Calculated properties

1. Al2CO (Pmc21): DFT-r2SCAN enthalpy of formation -1.44 eV per atom
2. Pd4GaAl5 (P-3m1): DFT-r2SCAN enthalpy of formation -0.76 eV per atom
3. CuS2Ti (R3m): r2SCAN+rVV10 enthalpy of formation -1.13 eV per atom
4. Os2ScSi2 (I4/mmm): DFT-r2SCAN enthalpy of formation -0.66 eV per atom
5. H4IN phase III: r2SCAN+D4 enthalpy of formation -0.49 eV per atom [experiment: H4IN (cubic, Fm-3m): formation enthalpy = -202 kJ/mol, or -0.349 eV/atom (298 K)]
6. Lu2Si3Y3 (P63/mcm): DFT-r2SCAN enthalpy of formation -0.78 eV per atom
7. Cd2AlSbSe2 (Imm2): DFT-HSE06 enthalpy of formation -0.62 eV per atom
8. BiHfOF5 (P21/m): DFT-r2SCAN enthalpy of formation -3.21 eV per atom
9. ClF4H4K (R3): r2SCAN+rVV10 enthalpy of formation -1.76 eV per atom
10. Ru2ZrGa (Fm-3m): DFT-r2SCAN enthalpy of formation -0.61 eV per atom
11. lanthanum tantalum oxynitride (LaTaON2) (Pm): DFT-r2SCAN enthalpy of formation -2.20 eV per atom
12. Ba2ClLaN2 (Cm), spin-unpolarized: r2SCAN+rVV10 enthalpy of formation -1.61 eV per atom
13. AsCaHZn (P3m1): DFT-r2SCAN enthalpy of formation -0.79 eV per atom
14. H2Li2Rh (I4/mmm): DFT-r2SCAN enthalpy of formation -0.39 eV per atom
15. AgTi2(AsO4)3 (R-3c): DFT-r2SCAN enthalpy of formation -1.90 eV per atom
16. Na2TlSb (Fm-3m): DFT-HSE06 enthalpy of formation -0.35 eV per atom
17. HfSc2Se4 (Pm): r2SCAN+rVV10 enthalpy of formation -1.77 eV per atom
18. BrClZr (R3m): r2SCAN+rVV10 enthalpy of formation -1.77 eV per atom
19. CoNNi3 (Pm-3m): DFT-r2SCAN enthalpy of formation 0.08 eV per atom
20. Br4CdI2Tl4 (P4/mnc): r2SCAN+rVV10 enthalpy of formation -0.89 eV per atom
21. F4FeMn (P-4m2): r2SCAN+U enthalpy of formation -2.69 eV per atom
22. Br3Cl3Cs2Ge2 (P3m1): r2SCAN+rVV10 enthalpy of formation -1.38 eV per atom
23. CLiSeY (P21/c): r2SCAN+rVV10 enthalpy of formation -1.22 eV per atom
24. BaGeI4Pb (P2/m): r2SCAN+rVV10 enthalpy of formation -0.90 eV per atom
25. Lu3Si5 (P-62m): DFT-r2SCAN enthalpy of formation -0.63 eV per atom
26. Bi2Ra2Tl (Immm): r2SCAN+rVV10 enthalpy of formation -0.75 eV per atom
27. Lu2S4Y (C2/m): DFT-PBEsol enthalpy of formation -2.11 eV per atom
28. Pd2PtTi (I4/mmm): DFT-r2SCAN enthalpy of formation -0.75 eV per atom
29. Pd3Rb2S4 (Fmmm): r2SCAN+rVV10 enthalpy of formation -0.85 eV per atom
30. AlBiCl6 (R-3): r2SCAN+rVV10 enthalpy of formation -1.48 eV per atom
31. BiBr2O2Sc (Pmma): r2SCAN+rVV10 enthalpy of formation -2.13 eV per atom
32. CsKAu (Pnma): DFT (LDA) enthalpy of formation -0.15 eV per atom